r²SCAN predicts that BaPt4In4 [P42/nmc] has a barium electric field gradient (Vzz) of -6.50 ×10²¹ V/m², a ηQ(Ba) of 0.00, a Ba quadrupolar coupling constant CQ (absolute value) of 37.1 MHz, a highest nuclear quadrupole resonance frequency of barium of 18.5 MHz, an indium electric field gradient (Vzz) of 4.89 ×10²¹ V/m² and a ηQ(In) of 0.49.
r²SCAN predicts that the La-Zn-In compound LaZnIn2 [Cmcm, no. 63] has an average Bader charge of La of 1.39 e, an average Bader charge of Zn of -0.42 e and an average Bader charge of In of -0.48 e.
r²SCAN gives Ba(O2)3 [Pbca, no. 61] a barium electric field gradient (Vzz) of 6.59 ×10²¹ V/m², a ηQ(Ba) of 0.21, a Ba quadrupolar coupling constant CQ (absolute value) of 37.6 MHz and a highest nuclear quadrupole resonance frequency of barium of 18.9 MHz.
r²SCAN predicts that the Pd-Pt-Bi compound Pd15PtBi4 [P4/mmm, no. 123] has a Pd-4d N(EF) per eV per Pd atom of 0.29, a Pt-5d N(EF) per eV per Pt atom of 0.90, a Bi-6s N(EF) per eV per Bi atom of 0.032 and a Bi-6p N(EF) per eV per Bi atom of 0.35.